Computed values

* LaPtZn2Al in Imm2: r²SCAN density of states at the Fermi energy including spin-orbit interaction 0.59 per eV per atom, spin-orbit-corrected cohesive energy E$_{coh}$ 3.83 eV/atom
* HfRhZnAl in F-43m: HSE06 theoretical bandgap 0.00 eV
* LiNiSe$_{3}$U in P2$_{1}$/m: r²SCAN minimum nickel–selenium bond distance d$_{min}$ 2.38 angstrom, minimum lithium–selenium bond distance d$_{min}$ 2.63 angstrom, minimum uranium–selenium bond distance d$_{min}$ 2.83 angstrom
* MoNb$_{2}$Ti in P4/mmm: r²SCAN minimum niobium–molybdenum bond distance d$_{min}$ 2.76 angstrom, minimum titanium–niobium bond distance d$_{min}$ 2.86 angstrom
* ZrCu6Ga6 in Immm: r²SCAN real permittivity ε′ at 633 nm -0.14, absorptive part ε$_{2}$ of the complex permittivity for 633 nm light 22
* MgZnMn4S8 in C2/m: r²SCAN formation energy from the elements -0.95 eV/atom
* V$_{3}$W$_{2}$ in C2/m: r²SCAN elastic shear modulus 59.6 GPa, tensile modulus 165 GPa, transverse contraction ratio 0.39, density 12.1 g/cm^3, bulk modulus under hydrostatic loading 242 GPa, universal anisotropy index A^U 0.66
* Ca$_{2}$IrNi$_{3}$Sb$_{4}$ in P$\bar{4}$m2: r²SCAN D(E$_{F}$) 0.64 per eV per atom
* GaRhZr in Pnma: r²SCAN Im ε$_{inter}$ at ħω = 3 eV 17, Im ε$_{inter}$ at ħω = 5 eV 8.8
* NiCoP2S6 in C2: r2SCAN+rVV10 Bader partial charge averaged over Ni sites 0.85 e, Bader partial charge averaged over Co sites 1.00 e, Bader partial charge averaged over P sites 1.19 e, Bader partial charge averaged over S sites -0.71 e
* PdPtTi$_{2}$Zn$_{4}$ in P$\bar{4}$m2: r²SCAN Im ε$_{inter}$ at ħω = 3 eV 14, Im ε$_{inter}$ at ħω = 5 eV 12
* AmKMnO$_{6}$W in P2$_{1}$: r2SCAN+U formation energy from the elements -2.54 eV/atom
* vanadium tribromide in C2/c: r2SCAN+U+rVV10 total magnetic moment per atom 0.00 μB/atom
* La$_{6}$O$_{12}$Pt in R$\bar{3}$: HSE06 theoretical bandgap 1.05 eV
* MgAg2ZnGa in P3m1: r²SCAN D(E$_{F}$) 0.25 per eV per atom
* CuSiSr$_{2}$ in Amm2: r²SCAN Bader partial charge averaged over Sr sites 1.26 e, Bader partial charge averaged over Cu sites -1.07 e, Bader partial charge averaged over Si sites -1.44 e